When the Mg$_{Si}$-P$_{C}$ complex in 4H-silicon carbide (4H polytype, charge +1, spin 1, on the quasi-cubic site of C and the quasi-cubic site of Si, about Cs symmetry, nucleus: Si with 4 C at 1.86 to 1.92 Å, 1.89 Å from the atom with the most spin, mean of 2 alike) is calculated with HSE06 (remark: the isotropic part lacks core polarization), the isotropic ²⁹Si hyperfine coupling a is 12.6 MHz and the axial ²⁹Si hyperfine coupling b (A∥ = a + 2b) is -0.98 MHz.
When the Ge$_{Si}$-S$_{Si}$ complex in silicon (Si) (charge +1, spin 1/2, about C3v symmetry, nucleus: Si with 4 Si at 2.35 to 2.36 Å, 3.87 Å from the atom with the most spin, mean of 6 alike) is calculated with r²SCAN on HSE06 geometries (remark: the isotropic part lacks core polarization), the isotropic ²⁹Si hyperfine coupling a is -6.55 MHz and the axial ²⁹Si hyperfine coupling b (A∥ = a + 2b) is -0.61 MHz.
We ran r²SCAN on HSE06 geometries on Ge on Si's site next to Hf on Si's site in β-Si3N4 (P63/m) (charge -1, spin 1/2, about C1 symmetry, nucleus: Si with 4 N at 1.68 to 1.78 Å, 2.89 Å from the atom with the most spin, the higher in isotropic coupling's size of 2 such) (remark: this charge is never the stable one; the isotropic part lacks core polarization) and found that its isotropic ²⁹Si hyperfine coupling a is 0.14 MHz and its axial ²⁹Si hyperfine coupling b (A∥ = a + 2b) is -6.97 MHz.